Simulation summary

Calculations on an O atom (in C13H17HfO; bonded to C and Hf, and to Hf of the surface) of the adsorbed product of the step O-H* + Hf(MeCp)2Me(OMe) → O-Hf(MeCp)2(OMe)* + CH4 on OH-terminated m-HfO2(-111) (terminal OH: 2.3 nm⁻², bridging OH: 2.3 nm⁻²) (coverage 0.76 × 10¹⁴ cm⁻²) with PBEsol ΔSCF on r²SCAN+rVV10 geometries (remark: not checked against measurements; the product may have lower forms) yield a core-level O 1s binding-energy shift (relative to O bonded to C and Hf in gaseous Hf(MeCp)2Me(OMe)) of 0.35 eV.
Calculations on the aqueous cleavage of the Ge-Te bond of GeH2(OH)-TeGeH3 (a cluster model of GeTe) by acid hydrolysis with H3O⁺ (3 further explicit waters, etchant at 1 mol/L, direct path with no adduct) with PBE0-D3(BJ)/SMD//B3LYP-D4 (remark: this method missed its lab check; the change with temperature is unreliable; probably too high, as the hydronium must stay beside the bond) yield a log₁₀(k_TST/s⁻¹) per bond (80 °C, [etchant] = 1 M) of -3.6 and a log₁₀(k_TST/s⁻¹) per bond (160 °C, [etchant] = 1 M) of -2.2.
With PBEsol ΔSCF on r²SCAN+rVV10 geometries, we obtain for an S atom (in CH3S; bonded to C, and to 2 Ru of the surface) of reacted MeSH (split into CH3S (on Ru) and H (on Ru)) on bare RuAl(110) (coverage 1.00 per nm²) (remark: its lab check passed, but had no case like this; other products may be lower) a S 2p3/2 core-level binding energy relative to E_F (calibrated against one experimental peak) of 162.44 eV.
With r²SCAN on rescaled RPBE geometries, we obtain for an O interstitial defect in cubic cobalt [Fm-3m] (ferromagnetic state, in equilibrium with O2 at 1 bar, provided no compound precipitates) (remark: the same calculation in RPBE missed its lab check on heats of solution; this functional tends to overestimate metals' moments) a log₁₀ solubility of O (O/host atomic ratio) at 400 °C of -2.5 and a log₁₀ solubility of O (O/host atomic ratio) at 800 °C of -3.2.
With r²SCAN+rVV10, we obtain for isolated Sb atom on a suspended pristine 1H-MoSe2 monolayer (remark: not checked against measurements; assumes that the spin changes freely) an out-of-plane migration barrier through the layer from the landing site of 4.60 eV.
Calculations on Cr hopping between interstitial positions in m-zirconium dioxide (path: the lowest for long-range travel along one line, charge +3) with r²SCAN (remark: a rival form or path lies close; the supercell may bias an open shell's anisotropy; a doubtful electronic state; not checked against measurements) yield an energy barrier to migration with the cell volume changed hydrostatically by +1.5% of 2.228 eV, a hopping barrier for (001) biaxial strain of +2% of 2.188 eV, an activation energy for migration with uniaxial stress along [100] giving -1% strain of 2.251 eV and an activation energy for migration with uniaxial stress along [100] giving +1% strain of 2.338 eV.
With PBEsol ΔSCF on r²SCAN geometries, we obtain for an O–Si defect pair (O_{i}–Si_{Ge}) in alpha-germanium (at the measured lattice, charge 0, atom: Ge with 1 O at 1.79 Å and 3 Ge at 2.42 Å, 1.8 Å from the defect) (remark: such values missed their lab check; one k-point can split like atoms by about 0.3 eV; it made Ge-O's shifts about four times too small) a ΔE_B(Ge 2p) relative to the perfect crystal of 0.32 eV.
With rev-vdW-DF2//r²SCAN+rVV10, we obtain for bis(ethylbenzene)molybdenum adsorbed on clean molybdenum (110) surface (A = 1.12 nm² per cell) (remark: this method missed its lab check on desorption; a structure isn't fully relaxed; crowded by its periodic images; the adsorbed molecule has a nearly broken bond) an adsorption energy of the intact molecule, negative when bound of -3.51 eV.
With PBEsol ΔSCF on r²SCAN geometries, we obtain for a vacancy of W next to a vacancy of W in 2H-WS2 [P63/mmc] (2H polytype, at the measured lattice, charge 0, atom: W with 7 S at 2.39 to 2.83 Å, 2.8 Å from the defect) (remark: such values missed their lab check, which had only other elements) a ΔE_B(W 4f) relative to the perfect crystal of 0.26 eV.
Calculations on SiH3(NiPr2)/Si(100)-(2×1)-H (one H bonded to each dimer atom) (molecular adsorption, coverage 0.85 nm⁻²) with r²SCAN+rVV10 (remark: not checked against measurements) yield an adsorption energy (negative if bound) of -0.44 eV.
With rev-vdW-DF2, we obtain for the elementary step CCCC* → 2C2* on the Ru(10-15) surface (remark: not checked against measurements) a ΔE_rxn (species adsorbed separately) of -1.13 eV.
With PBE0-D3(BJ)/SMD//B3LYP-D4, we obtain for the aqueous cleavage of the Si-H bond of SiH(SiH3)2-H (a cluster model of silicon) by H2F3⁻ (3 further explicit waters, etchant at 1 mol/L, associative path) (remark: this method missed its lab check; the change with temperature is unreliable) a log₁₀(k_TST/s⁻¹) per bond (80 °C, [etchant] = 1 M) of 0.5.